First-principles data

TiTa$_2$Mo [#71] by r²SCAN → shear modulus 73 GPa, Young's modulus of elasticity 194 GPa
WC-type zirconium monotelluride by r²SCAN+rVV10 → shear modulus 61 GPa, Young's modulus of elasticity 152 GPa